First-principles data

According to r2SCAN ΔSCF on r2SCAN+rVV10 geometries, a Ru atom (bonded to 7 C, and to 2 Al of the surface) of intact adsorbed tricarbonyl(2,3-dimethylbutadiene)ruthenium on bare RuAl(110) (coverage 1.00 per nm²) (remark: its lab check passed, but had no case like this; at best metastable, as a reacted form is lower; less sure for a transition metal in a compound) has a ΔBE(Ru 3d5/2) vs. the substrate peak of 1.60 eV, an initial-state contribution to the Ru 3d5/2 core-level shift relative to the substrate peak of 1.33 eV and a final-state contribution to the Ru 3d5/2 core-level shift relative to the substrate peak of 0.27 eV.

According to PBEsol ΔSCF on r2SCAN+rVV10 geometries, a Ru atom (in C14H17Ru; bonded to 10 C) of the adsorbed product of the step Ru(EtCp)2 → C14H17Ru* + H* (Ru(EtCp)2 dissociates at a C-H bond of an ethyl's CH3) on bare (0001)-oriented ruthenium surface (surface concentration Γ = 0.99 nm⁻²) (remark: not checked against measurements; the product may have lower forms; a charge-transfer final state, so the main line may lie higher; less sure for a transition metal in a compound) has a core-level Ru 3d5/2 binding-energy shift (relative to Ru bonded to 10 C in gaseous Ru(EtCp)2, after adding the adsorbate-free surface's work function) of 0.00 eV.

At the PBEsol ΔSCF on r2SCAN+rVV10 geometries level, a Ru atom (bonded to 7 C) of intact adsorbed tricarbonyl(2,3-dimethylbutadiene)ruthenium on O(2×1)/Mo(110) with threefold-hollow adsorption at θ_O = 0.5 (surface concentration Γ = 0.89 nm⁻²) (remark: not checked against measurements; at best metastable, as a reacted form is lower; less sure for a transition metal in a compound) shows a core-level Ru 3d5/2 binding-energy shift (relative to Ru bonded to 7 C in gaseous Ru(dmbd)(CO)3, after adding the adsorbate-free surface's work function) of -1.49 eV.